Simulation summary

We ran DFT-PBEsol on a single Zn atom adsorbed on a two-monolayer pseudomorphic Zn film on Cu(100) (remark: not checked against measurements; the adatom is metastable, as it's lower once it enters or rearranges the surface; it may sink or react before it hops; the adatom is partly embedded, or the surface buckles under it; the added element's arrangement is assumed) and found that its barrier for exchange with a surface atom is 0.174 eV.
When a single Cu adatom on Al(111) with In in a quarter of its top layer is calculated with RPBE (remark: not checked against measurements; the adatom is metastable, as it's lower once it enters or rearranges the surface; the added element's arrangement is assumed), the barrier for exchange with a surface atom is 0.337 eV.